Computed values

At the r²SCAN+rVV10 level, amorphous Ti91Al9 oxide (remark: a learned potential made the glass) shows a cv (harmonic, 500 K) of 0.833 J/g·K and a cv (harmonic, 600 K) of 0.866 J/g·K.
According to r²SCAN+rVV10, amorphous silicon aluminum boron oxynitride (Al/(Si+Al+B) = 0.28, B/(Si+Al+B) = 0.09, N/(N+O) = 0.37) (remark: a learned potential made the glass) has a cv (harmonic, 100 K) of 0.218 J/g·K, a cv (harmonic, 150 K) of 0.377 J/g·K, a cv (harmonic, 200 K) of 0.519 J/g·K, a cv (harmonic, 250 K) of 0.640 J/g·K, a cv (harmonic, 300 K) of 0.741 J/g·K and a cv (harmonic, 400 K) of 0.893 J/g·K.
At the r²SCAN+rVV10 level, a-Ga0.23Sb0.07Te0.7 (remark: a learned potential made the glass) shows a cv (harmonic, 100 K) of 0.175 J/g·K, a cv (harmonic, 150 K) of 0.196 J/g·K, a cv (harmonic, 200 K) of 0.205 J/g·K, a cv (harmonic, 250 K) of 0.210 J/g·K, a cv (harmonic, 300 K) of 0.213 J/g·K and a cv (harmonic, 400 K) of 0.215 J/g·K.
At the r²SCAN+rVV10 level, amorphous aluminum silicon oxynitride (Si/(Al+Si) = 0.3, N/(N+O) = 0.39) (remark: a learned potential made the glass) shows a cv (harmonic, 100 K) of 0.202 J/g·K, a cv (harmonic, 150 K) of 0.370 J/g·K, a cv (harmonic, 200 K) of 0.521 J/g·K, a cv (harmonic, 250 K) of 0.649 J/g·K, a cv (harmonic, 300 K) of 0.753 J/g·K and a cv (harmonic, 400 K) of 0.902 J/g·K.